Calculated properties

At the r²SCAN+U level, EuSn$_{2}$I$_{6}$ (R-3m) shows a T$_{C}$ of 4.0 K, a mean-field critical temperature of 8.4 K, a paramagnetic Curie–Weiss temperature of 8.4 K and a bandwidth of spin-wave excitations of 0.93 meV.

According to r²SCAN+SOC, TaFeNi (Imma) has an orbital moment μ$_{L}$ of Ta for spins parallel to [0 1 0.15] of -0.008 μB, an orbital moment μ$_{L}$ of Fe for spins parallel to [0 1 0.15] of 0.052 μB, an orbital moment μ$_{L}$ of Ni for spins parallel to [0 1 0.15] of 0.034 μB, an orbital moment μ$_{L}$ of Ta for spins parallel to [0 −0.31 1] of 0.001 μB, an orbital moment μ$_{L}$ of Fe for spins parallel to [0 −0.31 1] of 0.066 μB and an orbital moment μ$_{L}$ of Ni for spins parallel to [0 −0.31 1] of 0.035 μB.

At the r²SCAN+rVV10 level, a bilayer with PbFI on top of In2Se3-oct shows an interface dipole energy of -0.108 eV.

At the r²SCAN+SOC level, Co2RhAl3 (P4/mmm) shows a magnetocrystalline anisotropy constant of 0.030 MJ/m³ and a magnetic anisotropy ΔE of 0.0067 meV per magnetic atom.

At the r²SCAN+SOC level, CrNi$_{14}$Ga (P4/mmm) shows a magnetocrystalline anisotropy constant of 0.047 MJ/m³ and a magnetic anisotropy ΔE of 0.0039 meV per magnetic atom.

At the r²SCAN+SOC level, V$_{6}$GaSn (Pm-3) shows a magnetic anisotropy ΔE of -0.011 meV per magnetic atom.

At the r2SCAN level, ZrIrGa$_{4}$ (Cmcm) shows an EFG V$_{zz}$ (Ir) of 14.7 ×10²¹ V/m² and a η$_{Q}$(Ir) of 0.13.

At the r2SCAN level, Pt2EuLaGe4 (#38) shows a η$_{Q}$(Eu) of 0.40.